First-principles data

Formula  Symmetry  Case  Functional  Magnetization M [μB per atom]
Ca₂VO₄  No. 55  (010) facet, 4.6 Å thick layer  DFT-PBEsol  0.1